Calculated properties

DFT-PBE run on In2Al2Se3Te3, sheet (remark: doubtful) finished: electron affinity = 5.10 eV
DFT-PBEsol run on double perovskite Ba2LiO6Re, (110) surface, 11.4 Å film finished: electron affinity = 3.83 eV